Q: What does HSE06, on the structure from r2SCAN+U, of the electrons alone, at long wavelengths give for Ba2VO4 (P21/c)?
A: The n$_{HSE06}$ is 1.922 and the birefringence at the HSE06 level is 0.052.

Q: What does r²SCAN give for ZnScGaO$_4$ (zinc scandium gallium oxide) (P2/m) (remark: without LO-TO splitting)?
A: The highest-frequency Γ mode without LO–TO splitting is 668 cm-1.

Task: estimate the r²SCAN result for Pb4InTe5 (I4/mmm).
Answer: spin polarization of the current (negative for minority spin) 0.00 %, min. plasma freq. over all directions 1.24 eV, maximum plasma frequency over all directions 2.41 eV, ρ$_{0λ}$ 77.0 10⁻¹⁶ Ω m², ρλ along the best axis 58.2 10⁻¹⁶ Ω m² and ρλ along the worst axis 216.4 10⁻¹⁶ Ω m²

In the lab, NiSi (Pnma) shows a density of 5.86 g/cm³ (B31 (MnP type)).
Q: What does r²SCAN give for MnP-type NiSi (Pnma)?
A: The calculated density is 6.06 g/cm³, the energy above the lowest-energy combination of other phases is -28 meV atom⁻¹, the cohesive energy (E$_{coh}$) is 5.14 eV atom⁻¹ and the N(E$_F$) is 0.25 per eV per atom.

Q: What does r²SCAN give for the Ca-Mg-Cu compound CaMg$_2$Cu$_9$ (P6$_3$/mmc)?
A: The K$_0$ is 104 GPa.

Q: What does Meep, on r2SCAN+U give for VMo$_2$O$_6$ (vanadium molybdenum oxide) (P4$_2$/mnm)?
A: The WGP extinction ratio at 365 nm is 5.9 dB and the 365 nm transmittance as a wire-grid polarizer is 84 %.

Q: What does r2SCAN+rVV10 give for MgHgCd$_2$Se$_4$ (magnesium mercury cadmium selenide) (I$\bar{4}$2m)?
A: The calculated density is 5.70 g/cm³, the energy above the lowest-energy combination of other phases is 18 meV atom⁻¹ and the cohesive energy (E$_{coh}$) is 2.78 eV atom⁻¹.

Task: estimate the r²SCAN result for the (112) surface of Zr2CoGa8 (P4/mmm) (no spin).
Answer: surface energy σ 1.04 J m⁻²

Task: estimate the TASK result for Sn3WO6 (C2/c).
Answer: calculated smallest vertical gap minus fundamental gap at the TASK level 0.00 eV

Q: What does r²SCAN give for the (11$\bar{2}$1) surface of Hf-Zr compound Hf$_3$Zr (P6$_3$/mmc)?
A: The electron work function is 3.62 eV.

Q: What does r2SCAN+rVV10 give for the (10-11) surface of NbBe2 (P63/mmc)?
A: The surface energy σ is 2.86 J m⁻².

Q: What does r²SCAN give for the (31$\bar{2}$) surface of Zr-Ni-Ga compound Zr$_2$NiGa$_3$ (Cm) (NSP calculation)?
A: The surface energy σ is 1.64 J m⁻².

Q: What does r2SCAN, for the best-conducting or the mean polarisation give for Ti4TaC4 (I4/m) (remark: above a zero of ε1 at 0.87 eV that is too damped to count)?
A: The lowest plasmon energy (best-conducting or mean polarization) is 21.86 eV.

Q: What does r²SCAN give for the (10-12) surface of In2BAs3O12 (P63/m)?
A: The surface energy σ is 0.91 J m⁻².

Experimentally, Sb2AsS2 (C2/m) has a density of 5.21 g/cm³ (pääkkönenite, X-ray density).
Q: What does r2SCAN+rVV10 give for Sb2AsS2 (C2/m)?
A: The calculated density is 5.18 g/cm³, the energy above the lowest-energy combination of other phases is -9 meV atom⁻¹ and the cohesive energy (E$_{coh}$) is 3.19 eV atom⁻¹.

Q: What does r²SCAN give for the Sc-Ni compound ScNi$_5$ (F$\bar{4}$3m)?
A: The maximum atomic magnetic moment μ$_{max}$ is 0.86 μB, the magnetization is 0.36 T, the spin polarization ratio at the Fermi energy (absolute value) is 79 % and the energy of the lowest non-ferromagnetic order relative to the ferromagnetic state is 16 meV per magnetic atom.

Task: estimate the HSE06, on the structure from HSEsol, of the electrons alone, at long wavelengths result for SnMoO$_4$ (tin molybdenum oxide) (I4$_1$md).
Answer: n$_{HSE06}$ 2.552 and birefringence at the HSE06 level 0.203

Task: estimate the HSE result for CaRuO$_4$ (calcium ruthenium oxide) (P$\bar{1}$).
Answer: calculated minimum direct energy gap 2.30 eV

Q: What does PBEsol, from the optical spectrum give for the Sr-Pd-Au compound Sr$_3$Pd$_2$Au$_3$ (Cmcm) (wavelength: 633, thickness: 10)?
A: The Drude plasma frequency is 3.08 eV.

Q: What does r²SCAN give for the (331) surface of Hf$_3$Ga$_3$C (hafnium gallium carbide) (Fd$\bar{3}$m)?
A: The surface energy σ is 1.58 J m⁻².

Task: estimate the r²SCAN result for the (001) surface of TiCuSiAs (P4/nmm).
Answer: surface energy σ 1.33 J m⁻²

Task: estimate the r2SCAN+D4 result for TaSe$_5$ (tantalum selenide) (Cmcm).
Answer: visible light transmission (VLT) at 10 nm film thickness 57 %, spectral width of the hyperbolic region 0.13 eV, chroma in the L*a*b* color space 9, CIELAB L* 67, redness (a*) 3 and b* 8

Q: What does Slack's formula on r2SCAN's elastic constants give for AgAlTe2 (I-42d)?
A: The lattice thermal conductivity estimated with the Slack equation at 300 K is 1.36 W/mK.

Q: What does HSE give for Ca$_3$CoNb$_2$O$_9$ (calcium cobalt niobium oxide) (P2$_1$/c)?
A: The calculated VBM–CBM gap is 3.57 eV.

Q: What does r²SCAN give for Hf2GaN (P63/mmc)?
A: The E$_{form}$ is -1.24 eV atom⁻¹.

Q: What does r2SCAN with independent particles and HSE06's gap, at 589 nm give for BaGa$_2$S$_6$Si (P1)?
A: The birefringence Δn at 589 nm for a photon energy below the direct gap is 0.050 and the real part of the refractive index at 589 nm (provided the direct gap exceeds the photon energy) is 2.36.

Q: What does r2SCAN+rVV10 give for ScHf2N3 (P-3m1)?
A: The volume per atom is 11.4 A^3/atom.

Q: What does GGA-PBEsol give for the (221) surface of Zr3HgO (Pm-3m)?
A: The surface energy σ is 1.75 J m⁻².

Q: What does Meep, on r2SCAN+rVV10 give for TcAl3 (Immm) (gap: HSE06, wavelength: 365, period: 100, width: 30, height: 200) (remark: a lower bound)?
A: The WGP extinction ratio at 365 nm is 67.1 dB.

Q: What does r²SCAN give for AgCuGa$_2$O$_4$ (silver copper gallium oxide) (P$\bar{6}$m2)?
A: The calculated density is 6.78 g/cm³, the energy above the lowest-energy combination of other phases is 29 meV atom⁻¹ and the cohesive energy (E$_{coh}$) is 4.41 eV atom⁻¹.

Q: What does r²SCAN give for the (101) surface of Hg$_2$CdS$_3$ (mercury cadmium sulfide) (Cc)?
A: The surface energy σ is 0.32 J m⁻².

Measurements on S4SiTl4 (monoclinic) find a density of 6.59 g/cm³ (calculated from lattice parameters, X-ray).
Q: What does r2SCAN+rVV10 give for S$_4$SiTl$_4$ (Cc)?
A: The calculated density is 6.67 g/cm³, the energy above the lowest-energy combination of other phases is -26 meV atom⁻¹ and the cohesive energy (E$_{coh}$) is 3.57 eV atom⁻¹.